NaMgCuF6 in P312 | HISS (remark: doubtful) | reciprocal of the direction-averaged inverse hole effective mass 7.231 m_0
orthorhombic CO4Si in C2221 | PBEsol | reciprocal of the direction-averaged inverse hole effective mass 1.932 m_0 | VRH shear modulus G 63.10 GPa | VRH Young's modulus 135.3 GPa | Γ-point frequency of the computational cell's topmost phonon branch 1207 cm-1 | ΔH_mix relative to SiO2 (P41212) and CO2 (P41212) 13.66 meV/atom | Poisson's ratio (Voigt–Reuss–Hill average) 0.072
Al3GaPSb3 in Amm2 | HSE06 | reciprocal of the direction-averaged inverse hole effective mass 0.190 m_0
hexagonal BaMg3Te4 in P63/mmc | r2SCAN | reciprocal of the direction-averaged inverse hole effective mass 0.319 m_0
trigonal Ca2In2S5 in P-3m1 | LDA | reciprocal of the direction-averaged inverse hole effective mass 0.600 m_0
Cd2HgZnTe4 in P3m1 | TASK | reciprocal of the direction-averaged inverse hole effective mass 0.238 m_0
monoclinic Cu2GaInMgS5 in Cm | r2SCAN+D3(BJ) | reciprocal of the direction-averaged inverse hole effective mass 0.544 m_0
CsBaCl3 in P4/mbm | r2SCAN (remark: doubtful) | reciprocal of the direction-averaged inverse hole effective mass 2.442 m_0
tetragonal magnesium gallium sulfide (MgGa2S4) in P-42m | SOGGA (remark: doubtful) | reciprocal of the direction-averaged inverse hole effective mass 1.002 m_0
rhombohedral BaBiISr in R3m | LDA | reciprocal of the direction-averaged inverse hole effective mass 0.368 m_0
rhombohedral Al2SSe in R3m | SCAN+rVV10 (remark: doubtful: it relaxed to a cell whose proportions differ from the given one's by over 8%) | reciprocal of the direction-averaged inverse hole effective mass 0.189 m_0
orthorhombic perovskite magnesium metagermanate | PBEsol+D3(BJ) (remark: doubtful) | reciprocal of the direction-averaged inverse hole effective mass 1.376 m_0